Simulation summary

crystal  system  functional  remark  +6/+5 transition level above the VBM of bixbyite In2O3 [eV]
amorphous Al2O3/bixbyite In2O3(001) interface with one nearby O atom replaced by C  0.4 Å into the a-Al2O3 from interface 1  HISS  one site in one model; a metastable level in HSE06; the defect moves or rebonds away from this site; includes a wider rearrangement of the stack; the same calculation in HSE06 missed its lab check  2.72